{"formula": "fourth transition state in the aqueous cleavage of the Si-N bond of Si(NHSiH3)2(NH2)-NH2 (a cluster model of silicon nitride) by water (helped by H3PO4)", "case": "3 further explicit waters, etchant at 1 mol/L, associative path; at this point: H transfer", "xc": "ωB97M-V/SMD//B3LYP-D4", "Si-N Wiberg bond order (bond to the leaving group)": 0.45, "intrinsic atomic orbital charge on the central Si [e]": 1.69, "intrinsic atomic orbital charge on the leaving N [e]": -0.75}
{"formula": "first transition state for cleavage of the Si-N bond in the silicon nitride cluster model Si(NH2)3-NHSiF3 by aqueous HF2⁻", "case": "3 further explicit waters, etchant at 1 mol/L, associative path; at this point: Si-F forms", "xc": "ωB97M-V/SMD//B3LYP-D4", "Si-N Wiberg bond order (bond to the leaving group)": 0.73, "intrinsic atomic orbital charge on the central Si [e]": 1.78, "intrinsic atomic orbital charge on the leaving N [e]": -1.22, "Si-F Wiberg bond order (forming bond)": 0.13}